InBi (indium bismuthide) (space group P4/nmm, #129), -2.4% strain applied along the [001] axis | DFT-PBE | average electron speed at the Fermi level: 6.358 10⁵ m/s | E(ε) − E(0): 1.032 meV/atom | tension-positive uniaxial stress: -0.454 GPa